Calculated properties

| Formula | Symmetry | Theory | Result |
|---|---|---|---|
| ZnNiRhO4 | Imma | r²SCAN+U | magnetisation μ_0M 0.16 T; spin polarization of the density of states at the Fermi level 100 % |
| Rb2NpRu3O12 | P2 | r2SCAN | magnetisation μ_0M 0.039 T; spin polarization of the density of states at the Fermi level -5 % |
| Ba8AuZn2 | C2/m | r2SCAN | magnetisation μ_0M 0.014 T; spin polarization of the density of states at the Fermi level -16 % |
| Ni2Mn3V(PO4)6 | P1 | r²SCAN+U | magnetisation μ_0M 0.055 T |
| Hf2FeCu | Fm-3m | r2SCAN | magnetisation μ_0M 0.061 T; spin polarization of the density of states at the Fermi level -3 % |
| ScMg5Ag4 | P4/mmm | r2SCAN | magnetisation μ_0M 0.033 T; spin polarization of the density of states at the Fermi level 19 % |
| Pd5Ag | Cmmm | r2SCAN | magnetisation μ_0M 0.12 T; spin polarization of the density of states at the Fermi level -21 % |
| CsNaPaCl6 | P-31c | r²SCAN+rVV10 | magnetisation μ_0M 0.036 T |
| Sc4AuC2Bi | P-6m2 | r2SCAN | magnetisation μ_0M 0.059 T; spin polarization of the density of states at the Fermi level 8 % |
| ZrMnCo2Ir2Al2 | P-4m2 | r2SCAN | magnetisation μ_0M 0.53 T; spin polarization of the density of states at the Fermi level 81 % |
| TaNi4Pd | F-43m | r2SCAN | magnetisation μ_0M 0.11 T; spin polarization of the density of states at the Fermi level -11 % |
| V5W4Cr | P4/mmm | r2SCAN | magnetisation μ_0M 0.033 T; spin polarization of the density of states at the Fermi level -16 % |